[r2SCAN+rVV10] P-43m Cu3TaS4 (110)/R3c BiAlO3 (11-20) interface: shortest interfacial contact distance = 1.89 Å
[r2SCAN+rVV10] Fm-3m Co (111)/Fm-3m Mg2Ge (111) interface: shortest interfacial contact distance = 2.56 Å, interfacial dipole shift = 2.06 eV
[r2SCAN+rVV10] Fm-3m ScSb (100)/Pbca ZnAs (001) interface: shortest interfacial contact distance = 2.63 Å, interfacial dipole shift = -0.14 eV
[r2SCAN+rVV10] P6/mmm YSi2 (10-11)/R-3 SbI3 (10-11) interface: shortest interfacial contact distance = 2.77 Å, interfacial dipole shift = -0.74 eV